Calculated properties

Ti₆Ag₂In (I4/mmm), treated as non-magnetic / r2SCAN / incompressibility 115 GPa
NbCo (Pm-3m) / r2SCAN / incompressibility 197 GPa
calcite LuBO3 (R-3c) / r2SCAN+rVV10 / incompressibility 164 GPa
KAgSe (P4/nmm) / r2SCAN+rVV10 / incompressibility 34 GPa
CrMn (Pm-3m) / r2SCAN / incompressibility 86 GPa
Ni₂TaAl (Fm-3m) / PBE / incompressibility 193 GPa
Rb₂SmSc₂SbO₈ (P-1) / r2SCAN+rVV10 / incompressibility 67 GPa
Cu2GaTe3 (Cc) / r2SCAN+rVV10 / incompressibility 60 GPa